Calculated properties

LDA (VWN) gives tetragonal Cr2B (at 1.5 GPa) a calculated VBM–CBM gap of 0.00 eV. In experiments on Cr2B (tetragonal, I4/mcm) at ambient pressure, the band gap is 0 eV (metallic, no gap).